Ti6Rh7Al16 (Fm-3m) was studied in MS1 (remark: doubtful: it includes the strain energy of another functional's geometry), where its heat of formation equals -0.81 eV per atom.

strontium magnesium pyrophosphate (C2, No. 5) was studied in AM05, where its heat of formation equals -2.72 eV per atom.

Within MACE-MPA-0 (machine-learned potential), the Zr-Ti-Re-Al compound ZrTi2Re8Al (P3m1, No. 156) is found to have a heat of formation of -0.19 eV per atom.

Within PET-OMat-S (machine-learned potential), BiSb7P6Se2 (Cm, No. 8) is found to have a heat of formation of 0.05 eV per atom.

the Mg-Pd-Sn compound Mg5Pd4Sn (P4/mmm, No. 123) was studied in BEEF-vdW (remark: doubtful: it includes the strain energy of another functional's geometry), where its heat of formation equals -0.60 eV per atom.

the Pd-Au-Cu-Sn compound PdAuCu2Sn2 (Imma, No. 74) was studied in LAK (remark: doubtful: it includes the strain energy of another functional's geometry), where its heat of formation equals -0.02 eV per atom.

Within PET-OMat-S (machine-learned potential), the Ba-Mg-Ag-Ga compound BaMgAgGa (R3m, No. 160) is found to have a heat of formation of -0.25 eV per atom.

Within MS-B86bl, MnNiP (manganese nickel phosphide) (P4/nmm, No. 129) (remark: doubtful: it includes the strain energy of another functional's geometry) is found to have a heat of formation of -0.49 eV per atom.

the Mg-Zn-Ga compound MgZnGa (C2/m, No. 12) was studied in r2SCAN meta-GGA, where its heat of formation equals -0.12 eV per atom.

LaPdAuAg (R3m) was studied in TM (remark: doubtful: it includes the strain energy of another functional's geometry), where its heat of formation equals -0.46 eV per atom.

Within HSE06 hybrid DFT, CaCoNiSi2 (calcium cobalt nickel silicide) (I-4m2, No. 119) (remark: doubtful: it includes the strain energy of another functional's geometry) is found to have a heat of formation of -0.47 eV per atom.

BaSi4O9 (P-6c2, No. 188) was studied in DFT-LDA, where its heat of formation equals -3.16 eV per atom.

Cs2MgZnTl2F8 (Amm2, No. 38) was studied in DFT-LDA, where its heat of formation equals -2.97 eV per atom.

Within r2SCAN meta-GGA, AlIn3AsSb3 (Cm) is found to have a heat of formation of -0.29 eV per atom.

zinc metasilicate (Pnc2, No. 30) was studied in r2SCAN meta-GGA, where its heat of formation equals -2.21 eV per atom. Experiment gives ZnSiO3 (phase not stated) a formation enthalpy of -1260 kJ/mol (298 K).

ZrAu2Ga (Fm-3m) was studied in r2SCAN+rVV10+SOC (remark: doubtful: it includes the strain energy of another functional's geometry), where its heat of formation equals -0.49 eV per atom.

MoSi2-type Ti2Pd was studied in MACE-MPA-0 (machine-learned potential), where its heat of formation equals -0.46 eV per atom.

ordered MoS0.5Te1.5 (Pmn2_1, No. 31) was studied in PET-OMat-S (machine-learned potential) (remark: doubtful: it includes the strain energy of another functional's geometry), where its heat of formation equals -0.40 eV per atom.

Within DFT-LDA, SbAsP6 (R3, No. 146) is found to have a heat of formation of 0.08 eV per atom.

Ta3Te2 (tantalum telluride) (I4/mmm, No. 139) was studied in rMS-RPBEl (remark: doubtful: it includes the strain energy of another functional's geometry), where its heat of formation equals -0.25 eV per atom.

Hf3Si2 (hafnium silicide) (P4/mbm, No. 127) was studied in DFT (PBEsol), where its heat of formation equals -0.87 eV per atom.

Within r2SCAN meta-GGA, SrGaF5 (strontium gallium fluoride) (C2/c, No. 15) is found to have a heat of formation of -3.48 eV per atom.

A 2D sheet of InGa5Te3Se3 (Cm, No. 8) (number of layers: 1) was studied in rVV10, where its heat of formation equals -0.33 eV per atom.

Within HSE06 hybrid DFT, the Ru-Zn compound RuZn4 (I4/m, No. 87) (remark: doubtful: it includes the strain energy of another functional's geometry) is found to have a heat of formation of -0.11 eV per atom.